DFT results

| formula | space group | case | method | result |
|---|---|---|---|---|
| Hf3NiN | Cmcm, No. 63 | - | PET-OMat-S (machine-learned potential) | incompressibility 165 GPa |
| CrMoSi3C5 | R3m, No. 160 | - | GGA-PBEsol | V/N 10.9 Å³/atom |
| PbCd5Te6 | R3 | - | SevenNet-0 (machine-learned potential) | C44 6.87 GPa; ν_VRH 0.391; longitudinal wave velocity of the polycrystalline aggregate 2.799 km/s; polycrystalline shear wave velocity 1.183 km/s; ΘD (elastic) 118.4 K |
| Ba2CrSbO6 | Fm-3m | -0.75% biaxial strain in the (111) plane | GGA-PBEsol | lowest zone-centre optic mode frequency (negative when imaginary) -63.56 cm^-1 |